## tetragonal SmBi2O4Br [P4/mmm, tetragonal]
r²SCAN+D4 results
crystal density: 8.38 g/cm3
formation energy ΔEcp relative to the most competing phases: -95 meV/atom

## cubic Zr3TiO [Pm-3m, cubic]
r²SCAN+rVV10 results
degree of elongation of the equilibrium particle shape: 1
flatness of the Wulff polyhedron: 1
percentage of total facet area from the dominant form in the equilibrium morphology: 38 %
Wulff-shape surface energy Σγ_hkl A_hkl/ΣA_hkl: 2.004 J m⁻²
5 nm particle formation energy: -0.903 eV per atom
sphericity of the equilibrium crystal shape: 0.95